Simulation summary

gas-phase reaction BiH2Et → BiH2 + Et / a collision-limit estimate on ωB97M-V//PBE0-D3(BJ) (remark: not checked against measurements) / upper limit of log10 k∞ (k∞ in s⁻¹) at 200 °C -1.8 / upper limit of log10 k∞ (k∞ in s⁻¹) at 300 °C 1.8 / upper limit of log10 k∞ (k∞ in s⁻¹) at 400 °C 4.3
gas-phase reaction GeF4(OMe2) → GeF4 + Me2O / a collision-limit estimate on ωB97M-V//PBE0-D3(BJ) (remark: not checked against measurements) / upper limit of log10 k∞ (k∞ in s⁻¹) at 200 °C 12.5
the gas-phase reaction TiCl3(NMe2) → TiCl2(NMe2) + Cl / a collision-limit estimate on CCSD(T)//PBE0-D3(BJ) (remark: not checked against measurements) / upper limit of log10 k∞ (k∞ in s⁻¹) at 200 °C -27.9 / upper limit of log10 k∞ (k∞ in s⁻¹) at 300 °C -20.1 / upper limit of log10 k∞ (k∞ in s⁻¹) at 400 °C -14.6
gas-phase reaction Ge(iPrCp)2 → Ge(iPrCp) + iPrCp / a collision-limit estimate on PBE0-D3(BJ) (remark: not checked against measurements) / upper limit of log10 k∞ (k∞ in s⁻¹) at 200 °C -7.7 / upper limit of log10 k∞ (k∞ in s⁻¹) at 300 °C -2.6 / upper limit of log10 k∞ (k∞ in s⁻¹) at 400 °C 1.0